DFT results

Mo₄SSe₅Te₂ (space group P3m1), neutral vacant Mo site (site 4 of 4), 36-atom cell
functional: DFT-LDA
calculated energy separation between the highest filled and lowest empty states: 0.000 eV

wolframite-type O₄ScTa, Se on the Sc site, 1 in 4
functional: HSE06 hybrid DFT
calculated energy separation between the highest filled and lowest empty states: 1.923 eV
total magnetic moment per cell: 1 μB

AlGa₂N₃ (space group Cc), Mn on the Al site, 1 in 6
functional: HSE06 hybrid DFT
calculated energy separation between the highest filled and lowest empty states: 1.462 eV
total magnetic moment per cell: 4 μB
maximum local spin moment: 3.447 μB

CaCu₂O₂ (space group I4₁/amd), Co on the Cu site, 25% Co
functional: DFT (PBEsol)
calculated energy separation between the highest filled and lowest empty states: 0.000 eV

As₂Ga₂InP (space group P3m1), Se on the P site (site 2 of 2), 1 in 8
functional: MS-B86bl
calculated energy separation between the highest filled and lowest empty states: 0.000 eV

CaCuO₈W₂ (space group P1̄), neutral vacant O site (site 3 of 4), 36-atom cell
functional: HSEsol
calculated energy separation between the highest filled and lowest empty states: 1.492 eV
total magnetic moment per cell: 1 μB
maximum local spin moment: 0.749 μB

B1 MgSe, Ni on the Mg site, 1 in 27
functional: AM05
calculated energy separation between the highest filled and lowest empty states: 0.501 eV

AgCa₂Se₄Y (space group P2/m), Br on the Se site (next to 2 Ag, 3 Ca and 1 Y), 1 in 16
functional: DD-PBE0
calculated energy separation between the highest filled and lowest empty states: 0.000 eV

AlNbO₄ (space group I4₁md), Hg on the Al site, 1 in 6
functional: r²SCAN+rVV10
remark: doubtful: a missing or small moment may come from starting with too little spin, or none
calculated energy separation between the highest filled and lowest empty states: 0.000 eV

HfS3 (space group P21/m), In substituting for S (site 1 of 3), 8.33% In
functional: HSE06 hybrid DFT
calculated energy separation between the highest filled and lowest empty states: 0.000 eV

BaIrPtO6 (space group P312), neutral Pt interstitial, 27-atom cell
functional: B3LYP
calculated energy separation between the highest filled and lowest empty states: 0.659 eV
total magnetic moment per cell: 5 μB
maximum local spin moment: 0.752 μB

F₅FrMnRb (space group Pmmm), Co on the Mn site, 1 in 4
functional: r2SCAN meta-GGA
calculated energy separation between the highest filled and lowest empty states: 0.117 eV

Bi₂NaO₆Sc (space group R3)
functional: MVS
calculated energy separation between the highest filled and lowest empty states: 1.499 eV

O₇Rb₂Se₂ (space group C2/c), P on the O site (site 1 of 4), 1 in 28
functional: DFT (PBEsol)
calculated energy separation between the highest filled and lowest empty states: 1.035 eV

Ag₄BiIn (space group F4̄3m)
functional: vdW-DF-cx
calculated energy separation between the highest filled and lowest empty states: 0.000 eV

AsGa₃P₂ (space group C222), neutral vacant P site (site 2 of 3), 24-atom cell
functional: DFT (PBEsol)
calculated energy separation between the highest filled and lowest empty states: 0.000 eV